{"formula": "As2BiLi12P", "sg": "Imm2, #44", "xc": "B1WC", "remark": "doubtful: it includes the strain energy of another functional's geometry", "enthalpy of mixing ΔH_mix from the P-6m2 end members Li6AsBi and Li6AsP [meV atom⁻¹]": 4.840}